First-principles data

SiH3SiH2 adsorbed on Ru(10-11) / RPBE//rev-vdW-DF2 (remark: the same calculation in rev-vdW-DF2 missed its lab check; some starts fell apart, so it may be short-lived) / E_form using SiH4 gas and H2 gas as references -1.97 eV
bare Pt(111) slab, reaction Hacac → acac* + H* (by O-H scission; Hacac = acetylacetone (enol)), in-plane cell area 1.07 nm² / optB88-vdW//r²SCAN+rVV10 (remark: r2SCAN+rVV10 missed its lab check on barriers; its electronic state is in doubt) / ΔE‡ (from the adsorbed state) 0.62 eV / ΔE‡ relative to the separated reactants -0.50 eV
amorphous SiO2 with 4.1 OH per nm², reaction O-H* + MoO2Cl2 → O-MoO2Cl* + HCl at a full inhibitor layer of butylphosphonic acid (bound by BuPO3H2 + OH* → PC4H10O3* + H2O; 3.4 per nm²), 1.45 nm² cell / rev-vdW-DF2//r²SCAN+rVV10 (remark: not checked against measurements; one patch of a glass that a learned potential made; the slab has a lower form) / reaction energy with the products still adsorbed, referenced to the separated reactants 1.02 eV
amorphous InGaZnO4 quenched at 3 K/ps, O atom (bonded to 2 In and 1 Zn; 3.36 Å from the defect) at an O vacancy holding one H (charge +1; as H on metal; the missing O was bonded to 1 In, 1 Ga and 2 Zn; nearest metals Zn at 1.8 Å, In at 2.2 Å, Zn at 2.3 Å, Zn at 3.0 Å and Ga at 3.1 Å) / r²SCAN (remark: not checked against measurements; a learned potential made the glass; without the cell's charged background, about 0.2 eV higher per unit of positive charge; with the core hole its sign may differ) / initial-state O 1s core-level binding energy shift relative to the O average in the defect-free film -0.53 eV / initial-state O 1s core-level shift (CLS) from the same atom's binding energy in the pristine structure -0.11 eV
NH adsorbed on W(110) / rev-vdW-DF2 (remark: this method missed its lab check) / E_form using NH3 gas and H2 gas as references -1.60 eV
the reaction Mo(CH2CHCH2)(Cp)* → Mo(CH2CHCH2)* + (Cp)* on Mo(111) / RPBE//rev-vdW-DF2 (remark: DFT didn't follow the whole path) / forward activation barrier from the adsorbed reactant 0.94 eV
BN [F-43m], F on N's site, charge +2, no free-carrier scattering, 1e20 defects/cm³ / r²SCAN + T-matrix and Boltzmann transport (remark: this method missed its lab check on dopants that give free carriers; the defect's scattering is probably a little low) / average phonon-defect scattering rate at 3 THz 0.59 ns⁻¹ / average phonon-defect scattering rate at 4 THz 2.7 ns⁻¹ / average phonon-defect scattering rate at 6 THz 170 ns⁻¹ / average phonon-defect scattering rate at 8 THz 55 ns⁻¹ / average phonon-defect scattering rate at 12 THz 42 ns⁻¹ / average phonon-defect scattering rate at 16 THz 100 ns⁻¹
amorphous HfO2 with 6.7 OH/nm², reaction Hf(NMe2)4 → HfC8H24N4(H)* (in which the surface's O-H bond parts, with what it took from the surface in brackets; Hf(NMe2)4 = tetrakis(dimethylamido)hafnium) at a full inhibitor layer of trichloro(propyl)silane (bound by Si(nPr)Cl3 + H* → SiC3H7Cl2* + HCl; 2.5 per nm²), 1.19 nm² slab cell, gas phase at 10 Pa / transition-state theory on ωB97M-V//r²SCAN+rVV10 (remark: not checked against measurements; one patch of a glass that a learned potential made; with estimated vibrations) / kB T² d ln k/dT for the reaction from the adsorbed state at 250 °C 0.56 eV / common logarithm of the forward reaction rate coefficient (per second, from the adsorbed state) at 250 °C 4.2 / log10 of the forward turnover frequency in s⁻¹ at 250 °C, neglecting the reverse reaction -2.2
the reaction SiH2F* → SiHF* + H* on Si-terminated Mo3Si(110) / r²SCAN+rVV10//rev-vdW-DF2 (remark: not checked against measurements) / reaction energy with each species adsorbed separately 0.05 eV
α-alumina [R-3c], substitutional Fe on the Al site, net magnetization 5 μB (q = 0), 4 μB (q = -1) / r²SCAN (remark: such energies were too low in their lab check) / vertical photoluminescence energy for electron capture at charge 0 2.35 eV / vertical optical ionization energy, electron to the conduction band, initial charge state -1 4.49 eV / vertical emission energy for radiative capture of a hole by the defect in charge state -1 2.66 eV / E_opt (vertical), hole photoionization to the valence band from charge 0 4.80 eV
adsorbed CHCHCHC on Si-terminated C54-TiSi2(111) / rev-vdW-DF2 (remark: this method missed its lab check; the surface itself rearranges) / E_form using CH4 gas and H2 gas as references 4.61 eV
HfCl4 adsorbed on silicon (100)-(2×1) terminated with one H per dimer atom, undissociated, 0.85 molecules/nm² / RPBE-D3//r²SCAN+rVV10 (remark: not checked against measurements) / Ead (negative values indicate attraction to the surface) -0.43 eV
reaction C2H5* → C2H4* + H* on Al-terminated θ-CuAl2(001) precovered with 4.1 C2H5 per nm², slab cell with a surface area of 1.46 nm² / RPBE//rev-vdW-DF2 (remark: not checked against measurements; the surface itself rearranges) / reaction energy with each species adsorbed separately 0.39 eV
clean GaN(10-10) surface with one substitutional aluminum atom at the nearest like top-layer site not directly bonded to the reacting site, reaction NH3(g) → NH2* + H* (dissociative adsorption; NH2 goes to the Ga atom and H to the N atom) at two bonded surface atoms (bare Ga and bare N), in-plane supercell area 1.32 nm² / HSE06-D3(BJ)//r²SCAN+rVV10 (remark: not checked against measurements; the adsorbed state is at another site) / adsorption energy of the reactant before it reacts (negative values mean binding) -1.99 eV
the gas-phase dissociation Fe(OH)2⁻ → Fe(OH) + OH⁻ / ωB97M-V//ωB97X-D3(BJ) (remark: not checked against measurements; a ground state's spin is unsure) / reaction energy for dissociation at 0 K 4.03 eV
W(CO)6 on a β-Si3N4(0001) substrate with NH2 and NH areal densities of 6.0 and 6.0 nm⁻², respectively, undissociated, 0.67 molecules/nm² / r²SCAN+rVV10 (remark: at best metastable, as a reacted form is lower in r2SCAN+rVV10) / surface deformation energy 0.01 eV / energy cost of distorting the adsorbate from its free geometry to its adsorbed geometry 0.01 eV / interaction term of the adsorption energy, with adsorbate and surface in their deformed geometries -0.45 eV / dispersion component of the adsorption energy from the nonlocal correlation functional -0.32 eV